We ran HSE06 on the v_O⁰ defect (site 5 of 5) in triclinic H₂InPO₅ (space group #2) (36 atoms per supercell) and found that its mean radial shift ⟨Δr⟩ of the defect's first neighbours (negative if inward) is 0.075 Å and its max. displacement of host atoms is 0.974 Å.
When a neutral N vacancy (site 2 of 2) in In3NP2 (space group P3m1) (36-atom cell) is calculated with r²SCAN, the mean radial shift ⟨Δr⟩ of the defect's first neighbours (negative if inward) is 0.149 Å and the max. displacement of host atoms is 0.312 Å.
We ran r²SCAN on the Ag_Zn⁰ defect (next to 12 Zn) in orthorhombic HfAgZn₁₄ (space group #38) (32 atoms per supercell) and found that its mean radial shift ⟨Δr⟩ of the defect's first neighbours (negative if inward) is 0.022 Å and its max. displacement of host atoms is 0.045 Å.
We ran r²SCAN on the Mg_Co⁰ defect in tetragonal MgCoNi₂C (space group #123) (30 atoms per supercell) and found that its mean radial shift ⟨Δr⟩ of the defect's first neighbours (negative if inward) is 0.163 Å and its max. displacement of host atoms is 0.163 Å.
When the v_O⁰ defect in monoclinic Cs₂TeO₂F₄ (space group #12) (36 atoms per supercell) is calculated with r²SCAN, the mean radial shift ⟨Δr⟩ of the defect's first neighbours (negative if inward) is -0.022 Å and the max. displacement of host atoms is 0.250 Å.
When a neutral Ge-on-V antisite (site 1 of 4) in V6WGe (space group Amm2) (32-atom cell) is calculated with r²SCAN, the mean radial shift ⟨Δr⟩ of the defect's first neighbours (negative if inward) is 0.024 Å and the max. displacement of host atoms is 0.176 Å.
We ran PBEsol on a neutral Ge vacancy (site 3 of 3) in SrGe2 (space group Pnma) (24-atom cell) and found that its mean radial shift ⟨Δr⟩ of the defect's first neighbours (negative if inward) is -0.231 Å and its max. displacement of host atoms is 0.735 Å.
When the v_O⁰ defect (site 1 of 2) in rhombohedral La₂YLuO₆ (space group #146) (30 atoms per supercell) is calculated with HSE06, the mean radial shift ⟨Δr⟩ of the defect's first neighbours (negative if inward) is 0.077 Å and the max. displacement of host atoms is 0.146 Å.
When a neutral Hf vacancy in HfPt7 (space group C2/m) (32-atom cell) is calculated with r²SCAN, the mean radial shift ⟨Δr⟩ of the defect's first neighbours (negative if inward) is -0.043 Å and the max. displacement of host atoms is 0.060 Å.
When the v_Ru⁰ defect in tetragonal RuCo₄Ni₂ (space group #107) (35 atoms per supercell) is calculated with r²SCAN, the mean radial shift ⟨Δr⟩ of the defect's first neighbours (negative if inward) is -0.073 Å and the max. displacement of host atoms is 0.238 Å.
When the U_Ni⁰ defect in cubic UNi₄Al (space group #216) (24 atoms per supercell) is calculated with r²SCAN, the mean radial shift ⟨Δr⟩ of the defect's first neighbours (negative if inward) is 0.165 Å and the max. displacement of host atoms is 0.349 Å.
We ran r²SCAN on the N_P⁰ defect (site 1 of 3) in tetragonal Al₃NP₂ (space group #115) (48 atoms per supercell) and found that its mean radial shift ⟨Δr⟩ of the defect's first neighbours (negative if inward) is -0.325 Å and its max. displacement of host atoms is 0.358 Å.